Simulation summary

Compound & Symmetry & Method & Electronic density of states at the Fermi level N(E_F) [per eV per atom] \\
\hline
orthorhombic Mg2Co2Al & Immm & r2SCAN & 0.41 \\
tetragonal Y2Ru5GeSi2 & P4/mbm & r2SCAN & 0.31 \\
orthorhombic Mg8Ag2In & Imm2 & r2SCAN & 0.30 \\
rhombohedral Sr2Pt6BP & R-3m & r2SCAN & 0.32 \\
orthorhombic CoRh2F11 & Iba2 & r2SCAN+U+rVV10 & 0.57 \\
tetragonal NaNi4P3 & P4/mmm & r2SCAN & 0.58 \\
hexagonal ZrCuZn & P63/mmc & r2SCAN & 0.54 \\
orthorhombic CaNiPd & Imma & r2SCAN & 0.65 \\
Sr2PdCu4Sb3 & P-4m2 & r2SCAN & 0.23 \\
Cu4Zn & I4/m & r2SCAN & 0.27 \\
orthorhombic PuAlB4 & Pbam & r2SCAN & 0.11 \\
orthorhombic Sc3Pd4Ge4 & Immm & r2SCAN & 0.55 \\